tetragonal Ba(OH)Br·2H₂O in P4/nmm was studied in r2SCAN+rVV10, where its average partial charge on barium by Bader partitioning equals 1.62 e, its average partial charge on oxygen by Bader partitioning equals -1.31 e, its average partial charge on hydrogen by Bader partitioning equals 0.62 e and its average partial charge on bromine by Bader partitioning equals -0.78 e.